ωB97X-D3(BJ) predicts that gaseous SiF(NH2)⁻ (doublet, anion of: amidofluorosilicon) (remark: the ion is at best metastable) has a Si–F separation of 1.712 Å, a Si–N separation of 1.814 Å and a F-Si-N bond angle of 100 degrees.
r²SCAN-D4//ωB97X-D3(BJ) gives the gas-phase dissociative ionization e⁻ + CuCp(N2) → CuCp + N2⁺ + 2 e⁻ (remark: not checked against measurements) a 0 K thermochemical limit for the reaction of 17.17 eV.
r²SCAN + transition-state theory with r²SCAN vibrations predicts that YSi (Cmcm) (0.2 at.% excess Y) (remark: this method missed its lab check on diffusion in compounds; a lower path may exist) has a -d ln D/d(1/k<sub>BT</sub>) at 300 °C, D being the net-transport (not tracer) diffusivity of Si along b of 4.12 eV, a log10 D_Si (cm²/s) at 100 °C, ∥ b, net transport, not tracer of -56.9, a log10 D_Si (cm²/s) at 300 °C, ∥ b, net transport, not tracer of -37.4, a log10 D_Si (cm²/s) at 400 °C, ∥ b, net transport, not tracer of -32.0, a pre-exponential factor of the net-transport (non-tracer) diffusion coefficient of Si along the b axis of 0.07 cm²/s and a ΔV* for Si diffusion ∥ b (net transport, not tracer) of 0.93 atomic volumes.
harmonic transition-state theory on rev-vdW-DF2 predicts that Mo(C<sub>6</sub>H<sub>6</sub>)(CO)<sub>3</sub>* → Mo(C<sub>6</sub>H<sub>6</sub>)(CO)<sub>2</sub>* + CO* on Mo(110) precovered with 11.4 O atoms/nm² (supercell area of 1.75 nm²) (remark: this method missed its lab check on clean surfaces' barriers; the layer rearranges into a higher form than its reference, and a lower one may exist; the layer has a lower arrangement that the search missed) has a log10 of the forward rate coefficient in s⁻¹ at 200 °C of 8.9, a log10 of the forward rate coefficient in s⁻¹ at 300 °C of 9.6, a log10 of the forward rate coefficient in s⁻¹ at 400 °C of 10.0 and a lg(k<sub>rev</sub>/s⁻¹) at 300 °C, site-normalised, unit coverages of 0.5.
transition-state theory on HSE06-D3(BJ)//r²SCAN+rVV10 gives the reaction Ga(CH3)2* + H* → GaCH3* + CH4(g) (elimination from an adsorbed fragment; the group's CH3 leaves with the other site's H) at neighbouring atoms of two dimers in one row (Ge-Ga(CH3)2 and Ge-H) on Ge(001)-(2×1):H surface, apart from the reacting sites (2.56 nm² supercell) (remark: not checked against measurements) a lg(k/s⁻¹) at 300 °C of -1.8, a lg(k/s⁻¹) at 400 °C of 0.4 and a lg(k/s⁻¹) at 500 °C of 2.0.
harmonic transition-state theory on rev-vdW-DF2 predicts that the reaction BC* → B* + C* on Al-terminated γ-TiAl(110) (remark: this method missed its lab check on barriers) has a log10 of the forward rate coefficient in s⁻¹ at 200 °C of 0.1, a log10 of the forward rate coefficient in s⁻¹ at 300 °C of 2.4, a log10 of the forward rate coefficient in s⁻¹ at 400 °C of 4.0 and a lg(k<sub>rev</sub>/s⁻¹) at 300 °C, site-normalised, unit coverages of 7.2.
ωB97M-V/SMD//B3LYP-D4 predicts that the second intermediate in the aqueous cleavage of the Si-N bond of Si(OH)2F-NHSiH3 (a cluster model of silicon nitride) by water (3 further explicit waters, in pure water, associative path; at this point: adduct) has a Si-N WBO (bond to leaving group) of 0.76, an IAO partial charge of the central Si of 1.87 e and a leaving-nitrogen IAO charge of -1.19 e.
ωB97M-V//ωB97X-D3(BJ) gives the dissociative attachment process e + C<sub>2</sub>H<sub>3</sub>Cl → H⁻ + CH<sub>2</sub>CCl in the gas phase (parent molecule: chloroethylene) (remark: not checked against measurements) a 0 K thermochemical limit for the reaction of 3.88 eV.
rev-vdW-DF2 gives SiH<sub>2</sub>Cl<sub>2</sub> adsorption on Ru/Si-terminated CsCl-type RuSi(110) (remark: some starts fell apart, so it may be short-lived) a ZPE change on adsorption of -0.05 eV, a q<sub>ads</sub> (Bader) of -0.02 e, a ΔΦ upon adsorption (1 adsorbate per 0.97 nm²) of 0.17 eV and an upper end of the adsorbate's harmonic vibrational spectrum of 1759 1/cm.
r²SCAN ΔSCF on r²SCAN+rVV10 geometries gives a surface Ru atom (bonded to 9 Ru, and to S of the adsorbate; level with the adsorbate-free surface's top heavy atom; one of 2 alike) beside reacted HexSH (split into C6H13S (on Ru) and H (on Ru)) on bare (0001)-oriented ruthenium surface (θ = 0.99 nm⁻²) (remark: its lab check passed, but had no case like this; other products may be lower) a Ru 3d5/2 core-level binding energy relative to E<sub>F</sub> (calibrated against one experimental peak) of 279.71 eV, a Ru 3d5/2 relative binding energy (substrate line set to zero) of -0.29 eV, a Ru 3d5/2 CLS in the initial-state approximation, relative to the substrate peak of -0.26 eV and a Ru 3d5/2 core-level shift from the substrate line (final-state part only) of -0.03 eV.
ωB97X-D3(BJ) predicts that the transition structure for PtH(CH3O)Cl2(CO)2 formation from PtCl2(CO)2 and CH3OH by gas-phase oxidative addition (reaction path with 2S+1 = 1) has a r(O–H) for the bond being broken of 1.45 Å, a MBO of the breaking O–H bond of 0.29, a length of the developing platinum–oxygen bond of 2.04 Å, a forming-bond Pt-O Mayer BO of 0.59, a length of the developing platinum–hydrogen bond of 1.62 Å and a forming-bond Pt-H Mayer BO of 0.58.
PBE0-D3(BJ) on r²SCAN+rVV10 geometries predicts that one NH3 molecule in Si<sub>44</sub>N<sub>62</sub>H<sub>26</sub> model of a-SiN:H with 20% hydrogen content (passing through one cell's bottleneck ring (9 Si, 9 N), centered 1.7 Å from the nearest glass atom before insertion, nearest contact N···H = 1.66 Å) (remark: not checked against measurements; the glass is a bond-switching model; for the intact gas, which may also react with the glass) has a permeation energy barrier ΔE<sub>perm</sub> (top of the easiest pathway through the glass, with the free gas as zero) of 0.81 eV and an energy barrier for diffusion along the easiest path through the glass (highest point minus lowest-energy site) of 1.60 eV.